Computed values

At the DFT (r2SCAN) level, RhPd2Cu (R3m) shows a magnetisation of 0.32 T and a spin polarisation at Fermi level of -21 %.